Computed values

With PBEsol, we obtain for BaSrLaFeO6 (F-43m) (remark: not the ground state; doubtful: the cell and its end members may not have kept one structure) an energy of mixing from Ba2LaFeO6 and Sr2LaFeO6 in the Fm-3m structure of 1.580 meV/atom.